Calculated properties

r2SCAN meta-GGA predicts that a Ga atom (with a share of the trapped electrons; neighbours O at 1.86, 1.87 and 1.92 Å; nearest metal Ga at 2.62 Å; 1.56 Å from the defect) at an O vacancy (charge 0; the missing O was bonded to 3 Ga and 1 Zn; nearest metals Ga at 1.6 Å, Ga at 1.7 Å, Ga at 2.1 Å, Zn at 2.4 Å and Ga at 3.1 Å) in amorphous Ga-Zn oxide (Ga:Zn = 1:2) (remark: not checked against measurements; a learned potential made the glass; with the core hole its sign may differ) has an initial-state Ga 1s binding-energy shift (relative to its element's mean in the defect-free film) of 0.28 eV and an initial-state Ga 1s binding-energy shift (relative to the same atom without the defect) of 0.08 eV.
r2SCAN meta-GGA gives a Ga atom (bonded to 4 O; 3.37 Å from the defect) at an O vacancy (charge +2; the missing O was bonded to 3 Ga; nearest metals Ga at 1.9 Å, Ga at 2.6 Å, Ga at 2.8 Å, Ga at 3.0 Å and Ga at 3.0 Å) in amorphous Ga-Zn oxide (Ga:Zn = 5:1) (remark: not checked against measurements; a learned potential made the glass; includes a lasting rearrangement of the glass; without the cell's charged background, about 0.2 eV higher per unit of positive charge; with the core hole its sign may differ) an initial-state Ga 1s binding-energy shift (relative to its element's mean in the defect-free film) of -0.03 eV and an initial-state Ga 1s binding-energy shift (relative to the same atom without the defect) of 0.04 eV.
r2SCAN meta-GGA predicts that a Ga atom (bonded to 4 O; 3.66 Å from the defect) at interstitial H (charge +1; as a hydroxyl; nearest metals Zn at 2.3 Å, Ga at 2.3 Å, Zn at 2.4 Å, Ga at 2.6 Å and Ga at 2.6 Å) in amorphous Ga-Zn-O with Ga:Zn = 1:1 (remark: not checked against measurements; a learned potential made the glass; without the cell's charged background, about 0.2 eV higher per unit of positive charge; with the core hole its sign may differ) has an initial-state Ga 1s binding-energy shift (relative to its element's mean in the defect-free film) of 0.28 eV and an initial-state Ga 1s binding-energy shift (relative to the same atom without the defect) of 0.14 eV.
r2SCAN meta-GGA gives a Ga atom (with a share of the trapped electrons; neighbours O at 1.84, 1.95 and 2.07 Å; nearest metal Ga at 2.64 Å; 1.54 Å from the defect) at an O vacancy (charge 0; the missing O was bonded to 3 Ga; nearest metals Ga at 1.4 Å, Ga at 1.5 Å, Ga at 2.8 Å, Ga at 3.4 Å and Ga at 3.6 Å) in amorphous Ga-Zn-O with Ga:Zn = 2:1 (remark: not checked against measurements; a learned potential made the glass; includes a lasting rearrangement of the glass; with the core hole its sign may differ) an initial-state Ga 1s binding-energy shift (relative to its element's mean in the defect-free film) of 0.01 eV and an initial-state Ga 1s binding-energy shift (relative to the same atom without the defect) of -0.11 eV.
r2SCAN meta-GGA predicts that a Ga atom (bonded to 5 O; 3.44 Å from the defect) at interstitial H (charge -1; as H on metal; nearest metals Ga at 1.6 Å, In at 2.0 Å, In at 3.3 Å, Ga at 3.4 Å and Ga at 3.5 Å) in amorphous In-Ga-O with In:Ga = 1:5 (remark: not checked against measurements; a learned potential made the glass; usually not the lowest form at this charge; without the cell's charged background, about 0.2 eV higher per unit of positive charge; with the core hole its sign may differ) has an initial-state Ga 1s binding-energy shift (relative to its element's mean in the defect-free film) of -0.39 eV and an initial-state Ga 1s binding-energy shift (relative to the same atom without the defect) of -0.01 eV.
r2SCAN meta-GGA predicts that a Ga atom (bonded to 4 O; 3.68 Å from the defect) at an O vacancy holding one H (charge -1; as H on metal; the missing O was bonded to 1 Ga and 3 Zn; nearest metals Ga at 1.6 Å, Zn at 1.8 Å, Zn at 2.1 Å, Zn at 2.7 Å and Ga at 3.2 Å) in amorphous Ga-Zn-O with Ga:Zn = 1:5 (remark: not checked against measurements; a learned potential made the glass; metals trap two of the electrons, and in HSE06 such forms are almost never as stable as charge +1; without the cell's charged background, about 0.2 eV higher per unit of positive charge; with the core hole its sign may differ) has an initial-state Ga 1s binding-energy shift (relative to its element's mean in the defect-free film) of 0.10 eV and an initial-state Ga 1s binding-energy shift (relative to the same atom without the defect) of 0.11 eV.
r2SCAN meta-GGA predicts that a Ga atom (bonded to 4 O; 3.50 Å from the defect) at interstitial H (charge -1; as a hydroxyl; nearest metals Ga at 2.3 Å, In at 2.6 Å, In at 2.8 Å, Ga at 3.0 Å and In at 3.3 Å) in amorphous In-Ga-O with In:Ga = 3:1 (remark: not checked against measurements; a learned potential made the glass; the structure isn't a minimum in HSE06; it may ionize in a larger cell; metals trap two of the electrons, and in HSE06 such forms are almost never as stable as charge +1; includes a lasting rearrangement of the glass; without the cell's charged background, about 0.2 eV higher per unit of positive charge; with the core hole its sign may differ) has an initial-state Ga 1s binding-energy shift (relative to its element's mean in the defect-free film) of 0.10 eV and an initial-state Ga 1s binding-energy shift (relative to the same atom without the defect) of -0.17 eV.
r2SCAN meta-GGA predicts that a Ga atom (bonded to 5 O; 3.60 Å from the defect) at an O vacancy (charge 0; the missing O was bonded to 2 In and 1 Zn; nearest metals In at 2.0 Å, Zn at 2.3 Å, In at 2.6 Å, Zn at 2.6 Å and In at 3.0 Å) in amorphous mixed oxide of indium, gallium and zinc in the atomic proportions 2:1:3 (remark: not checked against measurements; a learned potential made the glass; it may ionize in a larger cell; with the core hole its sign may differ) has an initial-state Ga 1s binding-energy shift (relative to its element's mean in the defect-free film) of 0.08 eV and an initial-state Ga 1s binding-energy shift (relative to the same atom without the defect) of 0.01 eV.